Computed values

* orthorhombic MnFeP (Pnma): DFT-r2SCAN width of the hyperbolic energy window 0.00 eV, chroma 2, lightness index L* 78.8, a* (+ red, − green) -1, b* color value (+ yellow, − blue) 2, lowest plasma energy ħω_p over all polarisations 1.43 eV
* Sr-Pd-Au compound Sr3Pd2Au3 (Cmcm): DFT-r2SCAN width of the hyperbolic energy window 0.00 eV, chroma 4, lightness index L* 71, a* (+ red, − green) 3, b* color value (+ yellow, − blue) 2, lowest plasma energy ħω_p over all polarisations 2.66 eV
* yttrium nickel silicide (YNi3Si2) (Imma): DFT-r2SCAN width of the hyperbolic energy window 0.00 eV, chroma 3, lightness index L* 71, a* (+ red, − green) 0.00, b* color value (+ yellow, − blue) 3, lowest plasma energy ħω_p over all polarisations 2.98 eV
* scandium gallium arsenide (Sc2GaAs) (Cmcm): DFT-r2SCAN width of the hyperbolic energy window 0.26 eV, chroma 3, lightness index L* 73.7, a* (+ red, − green) -1, b* color value (+ yellow, − blue) 3, lowest plasma energy ħω_p over all polarisations 1.49 eV
* lanthanum gold nitride (La3Au2N) (Cmcm): r2SCAN+rVV10 width of the hyperbolic energy window 0.00 eV, chroma 25, lightness index L* 72, a* (+ red, − green) 1, b* color value (+ yellow, − blue) 25, lowest plasma energy ħω_p over all polarisations 1.49 eV
* Sc3P2Te (Immm): DFT-r2SCAN width of the hyperbolic energy window 0.00 eV, chroma 5, lightness index L* 65, a* (+ red, − green) 0.00, b* color value (+ yellow, − blue) -5, lowest plasma energy ħω_p over all polarisations 3.30 eV
* Ta2B (I4/mcm): DFT-r2SCAN width of the hyperbolic energy window 0.00 eV, chroma 2, lightness index L* 76, a* (+ red, − green) 1, b* color value (+ yellow, − blue) -1, lowest plasma energy ħω_p over all polarisations 3.72 eV
* C36 Laves phase MgNi2: DFT-r2SCAN width of the hyperbolic energy window 0.00 eV, chroma 6, lightness index L* 83.4, a* (+ red, − green) 0.00, b* color value (+ yellow, − blue) 6, lowest plasma energy ħω_p over all polarisations 2.29 eV